crystal	system	method	remark	defect transition level (+1/0) above E_V of Si0.5Ge0.5 [eV]	(+1/0) charge transition level below the CBM of Si0.5Ge0.5 [eV]	+1/0 trap level above the valence band edge of amorphous SiO2 [eV]	CTL (+1/0) depth below the a-SiO2 CBM [eV]
interstitial H near SiO2 on Si-strained Si0.5Ge0.5(001)	depth 4.0 Å in Si0.5Ge0.5 (interface 2), 2-fold Si coordination for q = +1, 1-fold for q = -1	DFT-HSE06	one site in one model; a metastable level; its depth differs with its charge; this method missed its lab check	0.59	0.15	5.28	2.20